Simulation summary

InAs(110) surface without adsorbates, reaction AsH2C(CH3)3(g) → AsHC(CH3)3* + H* (dissociative adsorption; AsHC(CH3)3 goes to the In atom and H to the As atom) at two bonded surface atoms (bare In and bare As), surface cell area 1.57 nm² by r2SCAN+rVV10 => As-In distance at the transition state (a bond that the reaction forms) 2.66 Å, H-As distance at the transition state (a bond that the reaction forms) 1.74 Å, As-H distance at the transition state (a bond that the reaction breaks) 1.91 Å, lower bound on the transition state's imaginary frequency 588 cm-1